Calculated properties

Q: What does ωB97M-V without VV10//ωB97X-D3(BJ) give for gaseous SiH(NCO) (name: hydrido(isocyanato)silicon) (remark: not checked against measurements)?
A: The average static electronic dipole polarizability is 8.17 Å3.

Task: estimate the PBEsol (partly with r2SCAN force constants) + T-matrix and Boltzmann transport result for substitutional zirconium (ZrC) in carbon in No. 227 (neutral) (remark: the same calculation in r2SCAN missed its lab check; from a small supercell, whose images affect the defect strongly).
Answer: lattice thermal conductivity at room temperature for a defect concentration of 1 × 10¹⁷ cm⁻³ 2280 W m-1 K-1, κL at room temperature with 1 × 10¹⁸ defects/cm³ 2080 W m-1 K-1, lattice thermal conductivity at room temperature for a defect concentration of 1 × 10¹⁹ cm⁻³ 1330 W m-1 K-1 and κL at room temperature with 1 × 10²⁰ defects/cm³ 428 W m-1 K-1

Q: What does LDA give for Al-substituted rutile TiO2 with interstitial hydrogen (8-f.u. supercell, 1 Al_Ti, 1 H_i) (lowest arrangement found, (110) film at +2% biaxial strain, space group P1, the ideal rutile cell's axes a ≤ b) (remark: not checked against measurements)?
A: The unit cell parameter a is 4.506 Å, the lattice parameter b is 4.617 Å, the lattice parameter c is 2.972 Å, the Vf.u. is 30.91 Å3 and the maximum deviation from 90° of the angles between lattice vectors is 1.1 degrees.

Q: What does G₀W₀@r2SCAN + r2SCAN relaxation energies give for titanium replacing hafnium (TiHf) in polar orthorhombic hafnium(IV) oxide in No. 29 (remark: less sure for a partly filled d or f shell; the host's gap may be too narrow; not converged with the cell's size; not checked against measurements)?
A: The acceptor level (0/-1) above Ev is 3.89 eV.

Q: What does HSE06 on r2SCAN geometries give for a Ga atom (neighbours O at 1.85, 1.85, 1.86 and 1.89 Å; nearest metal Ga at 3.02 Å; 4.64 Å from the defect) at an O vacancy holding one H (charge 0; as H on metal; the missing O was bonded to 3 Ga; nearest metals Ga at 1.8 Å, Ga at 2.0 Å, Ga at 2.1 Å, Ga at 3.2 Å and Ga at 3.4 Å) in amorphous Ga2O3 (remark: not checked against measurements; a learned potential made the glass; this method's Ga and In couplings were 30 to 70% too small in two measured radicals; the isotropic part lacks core polarization; this form is never the stable one in HSE06)?
A: The Fermi contact term of the ⁶⁹Ga nucleus is 44.2 MHz, the ⁶⁹Ga principal HFCC (smallest in magnitude) is 42.0 MHz, the principal value of A(⁶⁹Ga) with the second-largest magnitude is 42.2 MHz and the principal ⁶⁹Ga hyperfine coupling constant of largest magnitude is 48.3 MHz.

Task: estimate the transition-state theory on PBE0-D3(BJ) result for the gas-phase reaction SiCl3(NiPr2) → SiCl3(NHiPr) + propene (remark: not checked against measurements).
Answer: log10 of the high-pressure-limit rate constant in s⁻¹ at 200 °C -16.4, log10 of the high-pressure-limit rate constant in s⁻¹ at 300 °C -11.1 and log10 of the high-pressure-limit rate constant in s⁻¹ at 400 °C -7.4

Q: What does HISS give for substitutional hydrogen on an oxygen site, H_O, in amorphous indium gallium zinc oxide (In:Ga:Zn = 1:3:2) (Fermi level at the conduction band minimum, against ½O2 and ½H2) (remark: a learned potential made the glass; not checked against measurements)?
A: The standard deviation of the defect formation energy across sites (q = +1) is 0.53 eV.

Task: estimate the PBE0-D3(BJ) result for gaseous Pt(MeCp)Me3.
Answer: dipole moment 1.99 D, highest occupied molecular orbital (HOMO) energy -6.24 eV, calculated H-L gap 6.01 eV, zero-point energy (ZPE) 584.1 kJ/mol, standard absolute molar entropy, 298 K 484 J/(mol K) and harmonic wavenumber of the strongest infrared band 3040 cm-1

Q: What does LAK + Boltzmann transport with a constant mean free path give for LaPd in Cmcm (r2SCAN structure, axes a < c < b) (remark: the same calculation in r2SCAN missed its lab check)?
A: The Hall carrier concentration nH at 295 K (from the magnitude of the mean RH) is 12.5 ×10²² cm⁻³ and the Hall mobility per nm of mean free path at 295 K is 0.399 cm²/Vs.

Task: estimate the one-shot HSE06 on r2SCAN+rVV10 orbitals and geometries result for a freestanding Hf0.5Zr0.5O2 membrane with (011) faces and 8 cation layers, derived from the monoclinic P21/c polymorph (Hf and Zr in alternate planes, with 4 H2O taken up on each face per 38 Å² cell) (remark: the same calculation in r2SCAN+rVV10 missed its lab check).
Answer: surface formation energy (mean of both faces, relative to the crystal and free H2O at 0 K) -0.38 J/m^2 and ΔE_ads per H2O vs. the bare slab (exothermic if negative) -1.133 eV

Q: What does r2SCAN with semicore states give for an O atom (bonded to 2 In and 2 Zn at 1.95 to 2.36 Å) in amorphous In-Zn-O with In:Zn = 1:2 (defect-free, quenched sample 1) (remark: such values missed their lab check; a learned potential made the glass; the sign means little, as η is near 1)?
A: The ¹⁷O quadrupolar coupling constant C_Q is 1.26 MHz.

Task: estimate the r2SCAN+rVV10 result for the etch step CCl4(g) → CCl3 (near the surface, with no covalent bond to it) + Cl (on 1 Ti), where the CCl3 is held as a cation (CCl4 breaking its C-Cl bond) on pristine anatase TiO2(101) (1.16 nm² cell).
Answer: ZPE correction to the adsorption energy before reaction 0.02 eV and change in zero-point energy from the separated reactants to the product 0.01 eV